Computed values

Q: What does DD-r2SCAN give for a complex of gallium-site calcium and gallium-site cadmium (CaGa–CdGa) in gallium mononitride (GaN) (total magnetic moment 1 μB for q = +1 and 0 μB for q = 0) (remark: the spin is unsure; may be a broken-symmetry spin state; such values missed their lab check)?
A: The effective phonon energy (charge +1, along the +1/0 configuration coordinate) is 30 meV, the relaxation energy (charge 0, from the geometry of charge +1) is 0.42 eV, the Huang Rhys factor (charge 0, from the geometry of charge +1) is 9.2, the effective phonon energy (charge 0, along the +1/0 configuration coordinate) is 36 meV and the emission width at 0 K (electron capture at charge +1) is 0.37 eV.

Q: What does HSE06 hybrid DFT give for titanium-site nickel (NiTi) in rutile titanium(IV) oxide (space group P4₂/mnm, tetragonal) (total magnetic moment 2 μB for q = +2 and 1 μB for q = +1) (remark: the same atoms are lower as another defect; the spin is unsure; one charge is never the lowest (negative U); depends on the cell's size; such values missed their lab check)?
A: The effective phonon energy (charge +2, along the +2/+1 configuration coordinate) is 27 meV, the relaxation energy (charge +1, from the geometry of charge +2) is 1.07 eV, the Huang Rhys factor (charge +1, from the geometry of charge +2) is 32, the effective phonon energy (charge +1, along the +2/+1 configuration coordinate) is 28 meV and the emission width at 0 K (electron capture at charge +2) is 0.47 eV.

Task: estimate the HSE06 hybrid DFT result for a complex of a hafnium vacancy and an interstitial hydrogen atom (V(Hf)–Hᵢ) in m-hafnium dioxide (μ_tot(q = -1) = 0 μB, μ_tot(q = -2) = 1 μB, q = -2 in a metastable atomic configuration) (remark: one charge is never the lowest (negative U); one vibration describes it poorly; such values missed their lab check).
Answer: effective phonon energy (charge -1, along the -1/-2 configuration coordinate) 92 meV, Huang Rhys factor (charge -2, from the geometry of charge -1) 120 and effective phonon energy (charge -2, along the -1/-2 configuration coordinate) 32 meV

Q: What does r2SCAN meta-GGA give for Mn on Hf's site in HfSiO4 (space group I41/amd) (net spin 5 μB at charge +2 and 4 μB at charge +1) (remark: the spin is unsure; one vibration describes it poorly; one charge would lose its carrier to a band; such values missed their lab check)?
A: The effective phonon energy (charge +2, along the +2/+1 configuration coordinate) is 20 meV, the Huang Rhys factor (charge +1, from the geometry of charge +2) is 32, the effective phonon energy (charge +1, along the +2/+1 configuration coordinate) is 31 meV and the emission width at 0 K (electron capture at charge +2) is 0.51 eV.